Relaxed structures from a DFT study of these cases:
- the reaction Al* + F* + Hdmae(g) → Al(dmae)* + HF(g) (dmae = 2-dimethylaminoethoxide) at a top Al atom (originally bonded to 5 F) on α-AlF3(01-12) at its fivefold site
- the reaction Al(dmae)* + 2 F* → Al vacancy + AlF2(dmae)(g) (dmae = 2-dimethylaminoethoxide) at a top Al atom (originally bonded to 5 F) on α-AlF3(01-12) at its fivefold site
- the reaction Al* + 3 F* → Al vacancy + AlF3(g) at a top Al atom (originally bonded to 5 F) on α-AlF3(01-12) at its fivefold site
- the reaction Al* + 3 F* + Hdmae(g) → Al vacancy + AlF2(dmae)(g) + HF(g) (dmae = 2-dimethylaminoethoxide) at a top Al atom (originally bonded to 5 F) on α-AlF3(01-12) at its fivefold site
- the vacancy left by removing a top Al atom (originally bonded to 5 F) and 3 F on α-AlF3(01-12) at its fivefold site
- the etch reaction AlF3(s) + Hdmae(g) → AlF2(dmae)(g) + HF(g) (dmae = 2-dimethylaminoethoxide) of bulk AlF3 (R-3c)
- a top Al atom (originally bonded to 5 F) carrying 1 dmae (the surface has 1 F fewer; dmae = 2-dimethylaminoethoxide) on α-AlF3(01-12) at its fivefold site

They can include metastable forms and reference structures, such as a clean host or a free molecule. Learned potentials proposed many of the starting structures, and made any amorphous part.

A slab (Al48C4F143H10NO), relaxed in r2SCAN+rVV10 with the first 56 atoms held:
207
Lattice="13.872 0 0 0.5614 13.8607 0 0 0 30" pbc="T T F"
F 6.68 0.451 6
F 13.616 0.451 6.001
F 3.353 3.916 6
F 10.285 3.914 6.001
F 6.958 7.379 6.001
F 13.898 7.383 6
F 3.633 10.847 6
F 10.57 10.849 6
F 1.965 0.369 7.363
F 8.901 0.369 7.363
F 3.991 1.794 7.396
F 10.927 1.794 7.397
F 5.574 3.834 7.363
F 12.509 3.834 7.362
F 0.663 5.26 7.395
F 7.6 5.259 7.396
F 2.246 7.3 7.363
F 9.181 7.299 7.362
F 4.272 8.725 7.396
F 11.207 8.725 7.395
F 5.854 10.765 7.363
F 12.791 10.765 7.363
F 0.944 12.19 7.396
F 7.88 12.19 7.396
Al 0.153 0.141 7.579
Al 7.089 0.141 7.579
Al 3.762 3.606 7.579
Al 10.697 3.606 7.58
Al 0.434 7.072 7.579
Al 7.37 7.071 7.579
Al 4.042 10.536 7.579
Al 10.978 10.537 7.579
Al 3.605 0.18 7.966
Al 10.541 0.18 7.967
Al 0.277 3.646 7.966
Al 7.214 3.645 7.967
Al 3.886 7.111 7.966
Al 10.822 7.111 7.965
Al 0.559 10.576 7.966
Al 7.494 10.576 7.966
F 6.93 1.913 8.076
F 13.866 1.913 8.076
F 2.002 3.298 8.083
F 8.938 3.297 8.086
F 3.603 5.378 8.076
F 10.539 5.378 8.075
F 5.611 6.763 8.085
F 12.546 6.763 8.082
F 7.211 8.843 8.075
F 14.147 8.843 8.077
F 2.283 10.227 8.084
F 9.219 10.228 8.083
F 3.883 12.308 8.076
F 10.819 12.308 8.077
F 5.891 13.693 8.084
F 12.827 13.693 8.084
F 4.142 3.334 9.413
F 0.814 6.803 9.42
F 7.748 6.806 9.421
F 4.42 10.267 9.423
F 11.359 10.267 9.417
F 1.098 13.73 9.421
F 8.031 13.731 9.42
F 11.047 3.37 9.484
F 3.29 0.604 9.614
F 10.232 0.6 9.618
F 6.929 4.082 9.615
F 13.842 4.068 9.614
F 3.564 7.541 9.612
F 10.506 7.515 9.617
F 7.176 11.002 9.613
F 14.117 10.998 9.616
F 5.46 0.596 10.869
F 12.4 0.591 10.874
F 0.69 2.009 10.884
F 7.609 2.017 10.87
F 2.13 4.06 10.869
F 4.272 5.484 10.863
F 5.73 7.532 10.863
F 12.672 7.527 10.868
F 0.945 8.942 10.883
F 7.878 8.951 10.874
F 2.41 10.988 10.879
F 9.343 10.996 10.869
F 4.556 12.409 10.877
F 11.497 12.408 10.876
F 9.081 4.077 10.987
F 11.211 5.476 10.967
Al 0.277 0.274 11.134
Al 7.215 0.279 11.134
Al 3.882 3.741 11.121
Al 0.548 7.202 11.134
Al 7.482 7.21 11.134
Al 4.162 10.67 11.138
Al 11.096 10.673 11.129
Al 3.748 0.278 11.344
Al 0.419 3.741 11.346
Al 7.356 3.749 11.345
Al 10.831 3.736 11.276
Al 4.02 7.21 11.342
Al 0.695 10.671 11.349
Al 7.631 10.678 11.346
Al 10.685 0.277 11.355
Al 10.955 7.209 11.351
F 3.498 2.041 11.612
F 10.427 2.018 11.645
F 5.595 3.42 11.582
F 12.567 3.385 11.615
F 7.087 5.516 11.613
F 14.042 5.506 11.612
F 2.267 6.887 11.61
F 9.195 6.902 11.619
F 3.774 8.973 11.616
F 10.705 8.978 11.597
F 5.877 10.353 11.614
F 12.814 10.35 11.612
F 7.381 12.439 11.612
F 14.326 12.434 11.617
F 2.556 13.81 11.613
F 9.489 13.805 11.611
F 3.576 4.215 12.848
F 6.897 0.74 12.868
F 13.837 0.736 12.872
F 7.15 7.691 12.863
F 14.11 7.663 12.876
F 3.852 11.136 12.877
F 10.784 11.136 12.865
F 10.661 4.11 13.044
F 0.795 3.492 13.078
F 7.695 3.456 13.054
F 4.409 6.936 13.064
F 11.364 6.991 13.063
F 1.088 10.388 13.069
F 8.02 10.402 13.067
F 11.65 13.845 13.072
F 4.711 13.857 13.061
F 5.727 4.132 14.344
F 2.138 0.608 14.394
F 9.056 0.633 14.388
F 4.32 2.134 14.388
F 11.252 2.107 14.447
F 7.866 5.632 14.405
F 2.392 7.566 14.407
F 9.313 7.624 14.376
F 4.539 9.07 14.42
F 11.494 9.087 14.411
F 6.007 11.026 14.422
F 12.949 11.029 14.409
F 1.23 12.522 14.394
F 8.163 12.536 14.404
Al 0.391 0.394 14.506
Al 7.317 0.415 14.513
Al 4.008 3.872 14.483
F 0.945 5.611 14.46
Al 0.647 7.347 14.522
Al 7.577 7.363 14.503
Al 4.264 10.808 14.523
Al 11.2 10.816 14.508
F 12.719 4.109 14.642
Al 3.902 0.393 14.894
Al 10.816 0.402 14.907
Al 0.615 3.848 14.918
Al 10.953 3.826 14.896
Al 7.463 3.866 14.858
Al 4.153 7.317 14.903
Al 11.073 7.345 14.869
Al 0.835 10.787 14.904
Al 7.775 10.797 14.907
F 2.402 3.5 15.023
F 9.203 3.527 15.012
F 5.693 0.066 15.094
F 12.648 0.08 15.133
F 0.305 2.037 15.119
F 7.151 2.055 15.123
F 3.852 5.511 15.114
F 10.706 5.596 15.054
F 5.954 7.029 15.094
F 12.889 7.028 15.106
F 0.528 8.99 15.14
F 7.446 9 15.137
F 2.636 10.486 15.102
F 9.574 10.484 15.09
F 11.081 12.45 15.114
F 4.142 12.453 15.133
F 7.111 4.286 16.44
F 3.6 0.828 16.473
O 10.4 0.79 16.531
F 3.853 7.719 16.49
F 10.777 7.767 16.462
F 0.543 11.221 16.487
F 7.495 11.219 16.492
F 0.575 4.187 16.558
H 12.749 2.377 16.728
N 11.093 3.657 16.983
H 12.714 5.039 17.094
H 9.219 2.709 17.333
C 11.931 2.484 17.433
H 9.193 4.477 17.418
H 11.097 5.751 17.359
C 11.735 4.893 17.537
C 11.185 1.167 17.616
C 9.766 3.587 17.658
H 11.957 0.417 17.849
H 12.382 2.742 18.395
H 10.547 1.227 18.503
H 11.859 4.765 18.614
H 9.921 3.548 18.739

A slab (Al48C4F143H10NO), relaxed in r2SCAN+rVV10 with the first 56 atoms held:
207
Lattice="13.872 0 0 0.5614 13.8607 0 0 0 30" pbc="T T F"
F 6.68 0.451 6
F 13.616 0.451 6.001
F 3.353 3.916 6
F 10.285 3.914 6.001
F 6.958 7.379 6.001
F 13.898 7.383 6
F 3.633 10.847 6
F 10.57 10.849 6
F 1.965 0.369 7.363
F 8.901 0.369 7.363
F 3.991 1.794 7.396
F 10.927 1.794 7.397
F 5.574 3.834 7.363
F 12.509 3.834 7.362
F 0.663 5.26 7.395
F 7.6 5.259 7.396
F 2.246 7.3 7.363
F 9.181 7.299 7.362
F 4.272 8.725 7.396
F 11.207 8.725 7.395
F 5.854 10.765 7.363
F 12.791 10.765 7.363
F 0.944 12.19 7.396
F 7.88 12.19 7.396
Al 0.153 0.141 7.579
Al 7.089 0.141 7.579
Al 3.762 3.606 7.579
Al 10.697 3.606 7.58
Al 0.434 7.072 7.579
Al 7.37 7.071 7.579
Al 4.042 10.536 7.579
Al 10.978 10.537 7.579
Al 3.605 0.18 7.966
Al 10.541 0.18 7.967
Al 0.277 3.646 7.966
Al 7.214 3.645 7.967
Al 3.886 7.111 7.966
Al 10.822 7.111 7.965
Al 0.559 10.576 7.966
Al 7.494 10.576 7.966
F 6.93 1.913 8.076
F 13.866 1.913 8.076
F 2.002 3.298 8.083
F 8.938 3.297 8.086
F 3.603 5.378 8.076
F 10.539 5.378 8.075
F 5.611 6.763 8.085
F 12.546 6.763 8.082
F 7.211 8.843 8.075
F 14.147 8.843 8.077
F 2.283 10.227 8.084
F 9.219 10.228 8.083
F 3.883 12.308 8.076
F 10.819 12.308 8.077
F 5.891 13.693 8.084
F 12.827 13.693 8.084
F 4.144 3.333 9.41
F 0.816 6.801 9.417
F 7.748 6.803 9.42
F 4.421 10.27 9.422
F 11.365 10.269 9.411
F 1.092 13.732 9.425
F 8.034 13.735 9.421
F 11.044 3.375 9.498
F 3.294 0.603 9.615
F 10.233 0.597 9.62
F 6.94 4.077 9.621
F 13.824 4.066 9.613
F 3.561 7.542 9.61
F 10.503 7.504 9.617
F 7.171 11.007 9.609
F 14.118 11.004 9.614
F 5.464 0.599 10.876
F 12.395 0.593 10.896
F 0.673 2.01 10.879
F 7.619 2.018 10.884
F 2.122 4.053 10.851
F 4.272 5.484 10.857
F 5.728 7.53 10.855
F 12.67 7.521 10.854
F 0.946 8.946 10.872
F 7.879 8.953 10.861
F 2.412 10.993 10.876
F 9.344 10.999 10.852
F 4.56 12.412 10.882
F 11.504 12.414 10.886
F 9.084 4.088 10.988
F 11.202 5.465 11.012
Al 0.277 0.275 11.141
Al 7.218 0.279 11.135
Al 3.88 3.743 11.117
Al 0.548 7.204 11.129
Al 7.479 7.212 11.13
Al 4.164 10.671 11.137
Al 11.098 10.674 11.118
Al 3.75 0.281 11.348
Al 0.41 3.742 11.34
Al 10.817 3.731 11.304
Al 4.019 7.21 11.34
Al 10.953 7.21 11.345
Al 0.698 10.673 11.346
Al 7.633 10.678 11.338
Al 10.68 0.28 11.36
Al 7.363 3.75 11.363
F 3.499 2.043 11.609
F 10.413 2.018 11.645
F 5.603 3.415 11.577
F 12.551 3.398 11.643
F 7.088 5.517 11.621
F 14.042 5.507 11.607
F 2.266 6.888 11.608
F 9.192 6.907 11.617
F 3.774 8.974 11.613
F 10.705 8.979 11.582
F 12.815 10.35 11.606
F 5.88 10.352 11.61
F 7.382 12.439 11.608
F 14.325 12.436 11.619
F 2.557 13.815 11.614
F 9.49 13.798 11.618
F 3.544 4.215 12.829
F 10.78 11.135 12.841
F 6.919 0.739 12.871
F 13.848 0.74 12.882
F 7.141 7.707 12.851
F 14.111 7.681 12.864
F 3.86 11.137 12.875
F 11.38 6.985 13.045
F 4.149 0.012 13.068
F 11.052 0.049 13.102
F 0.783 3.47 13.064
F 7.791 3.47 13.071
F 10.591 4.03 13.123
F 4.408 6.933 13.06
F 1.096 10.395 13.064
F 8.022 10.399 13.057
F 5.729 4.149 14.135
F 9.319 7.664 14.319
F 11.534 9.083 14.32
F 2.141 0.636 14.411
F 4.336 2.139 14.427
F 0.921 5.613 14.392
F 7.894 5.658 14.401
F 2.397 7.547 14.422
F 4.543 9.069 14.409
F 6.015 11.028 14.434
F 12.96 11.035 14.406
F 1.253 12.531 14.403
F 8.173 12.542 14.372
Al 0.398 0.406 14.521
Al 7.296 0.421 14.524
Al 4.031 3.881 14.456
Al 0.649 7.349 14.508
Al 7.588 7.385 14.486
Al 4.271 10.807 14.521
Al 11.213 10.789 14.473
F 9.039 0.657 14.566
F 12.698 4.1 14.626
F 11.194 2.092 14.735
Al 11.078 7.384 14.83
Al 3.9 0.396 14.909
Al 0.606 3.853 14.887
Al 7.434 3.906 14.852
Al 4.169 7.312 14.903
Al 0.848 10.792 14.902
Al 7.793 10.804 14.894
Al 10.834 0.337 14.953
F 2.405 3.513 14.978
Al 10.915 3.882 14.977
F 10.702 5.66 15.043
F 11.056 12.413 15.045
F 5.686 0.035 15.106
F 12.652 0.052 15.108
F 0.281 2.046 15.149
F 7.05 2.072 15.081
F 3.892 5.503 15.121
F 5.969 7.043 15.078
F 12.89 7.047 15.101
F 0.538 8.993 15.125
F 7.454 9.012 15.141
F 9.59 10.449 15.059
F 2.644 10.48 15.099
F 4.134 12.453 15.125
O 9.138 3.542 15.439
F 6.744 4.383 16.324
F 10.76 7.883 16.4
F 3.605 0.804 16.495
F 0.622 4.261 16.513
F 3.878 7.725 16.489
F 0.556 11.213 16.486
F 7.544 11.248 16.479
F 10.569 0.39 16.614
H 9.474 2 16.81
C 9.079 3.012 16.808
N 11.274 3.981 17.076
H 8.05 3.007 17.153
H 12.917 5.308 17.198
H 13.069 2.889 17.258
H 11.316 6.091 17.339
H 11.59 1.892 17.359
C 12.051 2.835 17.627
C 9.9 3.938 17.643
H 9.475 4.942 17.592
C 11.912 5.223 17.594
H 12.078 2.923 18.716
H 9.933 3.625 18.692
H 11.974 5.147 18.684

A slab (Al48C4F143H10NO), relaxed in r2SCAN+rVV10 with the first 56 atoms held:
207
Lattice="13.872 0 0 0.5614 13.8607 0 0 0 30" pbc="T T F"
F 6.68 0.451 6
F 13.616 0.451 6.001
F 3.353 3.916 6
F 10.285 3.914 6.001
F 6.958 7.379 6.001
F 13.898 7.383 6
F 3.633 10.847 6
F 10.57 10.849 6
F 1.965 0.369 7.363
F 8.901 0.369 7.363
F 3.991 1.794 7.396
F 10.927 1.794 7.397
F 5.574 3.834 7.363
F 12.509 3.834 7.362
F 0.663 5.26 7.395
F 7.6 5.259 7.396
F 2.246 7.3 7.363
F 9.181 7.299 7.362
F 4.272 8.725 7.396
F 11.207 8.725 7.395
F 5.854 10.765 7.363
F 12.791 10.765 7.363
F 0.944 12.19 7.396
F 7.88 12.19 7.396
Al 0.153 0.141 7.579
Al 7.089 0.141 7.579
Al 3.762 3.606 7.579
Al 10.697 3.606 7.58
Al 0.434 7.072 7.579
Al 7.37 7.071 7.579
Al 4.042 10.536 7.579
Al 10.978 10.537 7.579
Al 3.605 0.18 7.966
Al 10.541 0.18 7.967
Al 0.277 3.646 7.966
Al 7.214 3.645 7.967
Al 3.886 7.111 7.966
Al 10.822 7.111 7.965
Al 0.559 10.576 7.966
Al 7.494 10.576 7.966
F 6.93 1.913 8.076
F 13.866 1.913 8.076
F 2.002 3.298 8.083
F 8.938 3.297 8.086
F 3.603 5.378 8.076
F 10.539 5.378 8.075
F 5.611 6.763 8.085
F 12.546 6.763 8.082
F 7.211 8.843 8.075
F 14.147 8.843 8.077
F 2.283 10.227 8.084
F 9.219 10.228 8.083
F 3.883 12.308 8.076
F 10.819 12.308 8.077
F 5.891 13.693 8.084
F 12.827 13.693 8.084
F 4.141 3.336 9.415
F 0.812 6.803 9.42
F 7.748 6.801 9.418
F 4.42 10.268 9.423
F 11.366 10.264 9.407
F 1.096 13.734 9.425
F 8.031 13.734 9.421
F 11.038 3.366 9.496
F 3.295 0.605 9.615
F 10.231 0.613 9.616
F 6.934 4.079 9.618
F 13.838 4.066 9.616
F 3.566 7.541 9.612
F 10.507 7.5 9.618
F 7.17 11.007 9.609
F 14.124 11.006 9.615
F 9.343 10.992 10.846
F 5.463 0.599 10.879
F 12.401 0.599 10.882
F 0.687 2.012 10.882
F 7.609 2.019 10.875
F 2.128 4.062 10.872
F 4.272 5.483 10.866
F 5.732 7.534 10.858
F 12.668 7.515 10.885
F 0.949 8.948 10.867
F 7.879 8.95 10.861
F 2.414 10.994 10.883
F 4.562 12.412 10.878
F 11.5 12.414 10.855
F 9.08 4.077 11.018
F 11.205 5.461 10.958
Al 0.279 0.278 11.141
Al 7.218 0.279 11.136
Al 3.878 3.743 11.125
Al 0.552 7.207 11.132
Al 7.482 7.211 11.128
Al 4.166 10.672 11.138
Al 11.098 10.669 11.115
Al 3.749 0.28 11.348
Al 10.685 0.279 11.345
Al 0.416 3.742 11.349
Al 10.828 3.737 11.3
Al 4.024 7.211 11.342
Al 7.635 10.677 11.336
Al 7.35 3.75 11.351
Al 10.951 7.192 11.354
Al 0.699 10.675 11.351
F 3.495 2.043 11.612
F 5.591 3.421 11.586
F 12.563 3.392 11.633
F 7.08 5.517 11.613
F 14.046 5.508 11.613
F 2.273 6.888 11.608
F 9.189 6.896 11.616
F 3.777 8.974 11.617
F 10.701 8.963 11.569
F 5.882 10.352 11.608
F 12.817 10.351 11.602
F 7.387 12.439 11.61
F 14.324 12.44 11.62
F 2.559 13.812 11.615
F 9.493 13.807 11.61
F 10.427 2.022 11.664
F 10.787 11.153 12.823
F 6.914 0.74 12.875
F 13.851 0.749 12.883
F 3.569 4.213 12.857
F 7.163 7.698 12.858
F 14.132 7.696 12.86
F 3.872 11.141 12.876
F 4.146 0.008 13.068
F 11.082 0.007 13.067
F 0.793 3.47 13.078
F 7.679 3.453 13.063
F 10.66 4.121 13.099
F 4.433 6.932 13.058
F 11.32 6.853 13.065
F 1.093 10.4 13.071
F 8.023 10.397 13.053
F 11.53 9.043 14.046
F 0.975 5.616 14.346
F 2.138 0.635 14.415
F 4.303 2.143 14.404
F 5.713 4.133 14.373
F 7.867 5.632 14.382
F 2.431 7.573 14.387
F 9.322 7.639 14.442
F 4.576 9.073 14.406
Al 11.223 10.721 14.448
F 6.029 11.043 14.439
F 1.242 12.535 14.406
F 8.175 12.531 14.391
Al 0.395 0.416 14.525
Al 7.314 0.409 14.522
F 9.053 0.634 14.476
Al 3.987 3.88 14.497
Al 0.691 7.352 14.496
Al 7.589 7.366 14.494
Al 4.289 10.812 14.52
F 12.968 10.969 14.47
F 11.178 2.073 14.62
F 12.696 4.091 14.619
Al 11.137 7.38 14.831
Al 10.83 0.311 14.897
Al 3.899 0.396 14.904
Al 0.593 3.884 14.903
Al 7.451 3.871 14.857
Al 4.178 7.325 14.897
Al 0.865 10.786 14.923
Al 7.807 10.786 14.894
F 9.184 3.54 15.041
Al 10.938 3.863 14.953
F 9.599 10.402 15.032
F 11.071 12.371 15.002
F 5.693 0.062 15.097
F 12.65 0.061 15.102
F 7.136 2.058 15.129
F 2.38 3.518 15.055
F 3.848 5.522 15.119
F 5.971 7.016 15.094
F 12.943 7.027 15.056
F 0.581 8.982 15.148
F 7.429 9.002 15.127
F 2.667 10.478 15.091
F 4.145 12.458 15.129
F 0.288 2.062 15.169
O 10.708 5.679 15.43
F 11.069 8.3 16.262
F 7.138 4.315 16.448
F 10.536 0.384 16.545
F 3.613 0.824 16.487
F 0.521 4.405 16.499
F 3.884 7.737 16.482
F 0.62 11.222 16.509
F 7.573 11.209 16.486
H 9.198 5.389 16.842
C 10.23 5.745 16.814
N 11.029 3.502 17.065
H 12.049 1.661 17.249
H 9.589 1.952 17.223
H 10.265 6.771 17.164
H 13.101 3.117 17.266
H 8.928 3.578 17.484
H 12.184 5.214 17.478
C 12.16 2.686 17.584
C 11.154 4.877 17.61
C 9.778 2.927 17.651
H 12.124 2.697 18.677
H 9.934 2.811 18.727
H 10.911 4.882 18.678

A slab (Al48C4F143H10NO), relaxed in r2SCAN+rVV10 with the first 56 atoms held:
207
Lattice="13.872 0 0 0.5614 13.8607 0 0 0 30" pbc="T T F"
F 6.68 0.451 6
F 13.616 0.451 6.001
F 3.353 3.916 6
F 10.285 3.914 6.001
F 6.958 7.379 6.001
F 13.898 7.383 6
F 3.633 10.847 6
F 10.57 10.849 6
F 1.965 0.369 7.363
F 8.901 0.369 7.363
F 3.991 1.794 7.396
F 10.927 1.794 7.397
F 5.574 3.834 7.363
F 12.509 3.834 7.362
F 0.663 5.26 7.395
F 7.6 5.259 7.396
F 2.246 7.3 7.363
F 9.181 7.299 7.362
F 4.272 8.725 7.396
F 11.207 8.725 7.395
F 5.854 10.765 7.363
F 12.791 10.765 7.363
F 0.944 12.19 7.396
F 7.88 12.19 7.396
Al 0.153 0.141 7.579
Al 7.089 0.141 7.579
Al 3.762 3.606 7.579
Al 10.697 3.606 7.58
Al 0.434 7.072 7.579
Al 7.37 7.071 7.579
Al 4.042 10.536 7.579
Al 10.978 10.537 7.579
Al 3.605 0.18 7.966
Al 10.541 0.18 7.967
Al 0.277 3.646 7.966
Al 7.214 3.645 7.967
Al 3.886 7.111 7.966
Al 10.822 7.111 7.965
Al 0.559 10.576 7.966
Al 7.494 10.576 7.966
F 6.93 1.913 8.076
F 13.866 1.913 8.076
F 2.002 3.298 8.083
F 8.938 3.297 8.086
F 3.603 5.378 8.076
F 10.539 5.378 8.075
F 5.611 6.763 8.085
F 12.546 6.763 8.082
F 7.211 8.843 8.075
F 14.147 8.843 8.077
F 2.283 10.227 8.084
F 9.219 10.228 8.083
F 3.883 12.308 8.076
F 10.819 12.308 8.077
F 5.891 13.693 8.084
F 12.827 13.693 8.084
F 4.143 3.335 9.405
F 0.817 6.804 9.416
F 7.749 6.803 9.424
F 4.422 10.271 9.422
F 11.361 10.265 9.414
F 1.092 13.729 9.423
F 8.033 13.731 9.418
F 11.046 3.375 9.502
F 3.289 0.602 9.614
F 10.23 0.598 9.619
F 6.948 4.083 9.618
F 13.814 4.07 9.608
F 3.568 7.541 9.613
F 10.508 7.497 9.623
F 7.174 11.004 9.611
F 14.115 11.008 9.613
F 2.122 4.056 10.829
F 5.46 0.597 10.864
F 12.392 0.59 10.889
F 0.668 2.011 10.863
F 7.622 2.014 10.877
F 4.275 5.487 10.863
F 5.733 7.529 10.867
F 12.669 7.522 10.861
F 7.879 8.949 10.866
F 0.948 8.952 10.865
F 2.412 10.998 10.871
F 9.344 10.994 10.862
F 4.558 12.414 10.885
F 11.498 12.408 10.881
F 9.087 4.084 10.979
F 11.205 5.466 11.026
Al 0.274 0.279 11.137
Al 7.213 0.277 11.129
Al 3.878 3.745 11.113
Al 0.549 7.21 11.127
Al 7.484 7.207 11.135
Al 4.162 10.674 11.137
Al 11.098 10.671 11.123
Al 3.747 0.285 11.347
Al 0.412 3.745 11.328
Al 10.817 3.73 11.309
Al 4.021 7.212 11.346
Al 0.698 10.679 11.343
Al 7.631 10.676 11.34
Al 10.678 0.274 11.356
Al 7.367 3.745 11.358
Al 10.957 7.208 11.361
F 5.606 3.403 11.546
F 3.496 2.045 11.604
F 12.553 3.401 11.648
F 7.096 5.511 11.629
F 14.044 5.511 11.598
F 2.267 6.895 11.611
F 9.196 6.907 11.628
F 3.774 8.978 11.613
F 10.708 8.977 11.594
F 5.877 10.353 11.611
F 12.817 10.351 11.607
F 7.38 12.437 11.606
F 14.323 12.441 11.618
F 2.554 13.82 11.615
F 9.485 13.798 11.615
F 10.419 2.013 11.655
F 3.525 4.211 12.821
F 6.892 0.738 12.86
F 13.838 0.753 12.878
F 7.158 7.705 12.862
F 14.109 7.709 12.854
F 3.854 11.142 12.875
F 10.781 11.127 12.854
F 0.809 3.452 13.038
F 4.149 0.026 13.068
F 11.059 0.004 13.089
F 7.831 3.452 13.066
F 10.569 4.046 13.123
F 4.412 6.949 13.067
F 11.372 6.994 13.073
F 1.102 10.414 13.061
F 8.017 10.396 13.059
F 5.732 4.149 13.975
F 0.925 5.625 14.259
F 2.138 0.641 14.394
F 4.353 2.152 14.444
Al 4.061 3.895 14.445
F 7.831 5.657 14.436
F 2.403 7.545 14.436
F 9.326 7.614 14.396
F 4.525 9.082 14.424
F 11.519 9.076 14.398
F 6.005 11.028 14.433
F 12.953 11.034 14.382
F 8.152 12.534 14.364
F 1.222 12.555 14.421
Al 0.39 0.435 14.52
Al 7.287 0.41 14.507
F 9.028 0.625 14.472
Al 0.658 7.352 14.491
Al 7.584 7.389 14.502
Al 4.26 10.82 14.523
Al 11.209 10.792 14.49
F 11.127 2.086 14.614
F 12.709 4.062 14.575
Al 0.625 3.892 14.839
Al 7.39 3.883 14.817
Al 10.798 0.346 14.925
Al 3.892 0.41 14.91
Al 4.169 7.323 14.917
Al 11.101 7.354 14.882
Al 0.835 10.802 14.898
Al 7.782 10.807 14.897
F 2.423 3.544 14.973
Al 10.922 3.837 14.97
F 5.681 0.05 15.111
F 12.632 0.111 15.116
F 0.319 2.079 15.148
F 7.099 2.059 15.072
F 3.934 5.511 15.115
F 10.782 5.618 15.091
F 12.921 7.035 15.116
F 5.965 7.081 15.105
F 0.542 8.999 15.107
F 7.465 9.02 15.144
F 2.632 10.506 15.106
F 9.581 10.467 15.068
F 11.074 12.415 15.09
F 4.134 12.466 15.123
O 9.107 3.692 15.52
F 6.475 4.26 16.205
F 0.633 4.446 16.426
F 3.571 0.812 16.493
F 3.868 7.725 16.504
F 10.803 7.794 16.471
F 0.519 11.207 16.482
F 7.528 11.256 16.48
F 10.474 0.515 16.564
N 11.406 3.683 17.037
C 9.003 3.985 16.952
H 12.197 1.715 17.055
H 9.026 5.072 17.085
H 12.71 5.348 17.126
H 13.407 3.022 17.283
H 8.052 3.624 17.329
H 10.003 2.216 17.546
C 12.405 2.679 17.503
H 11.02 5.733 17.501
C 11.809 4.998 17.617
C 10.116 3.292 17.655
H 12.304 2.58 18.587
H 10.121 3.546 18.72
H 12.019 4.857 18.68
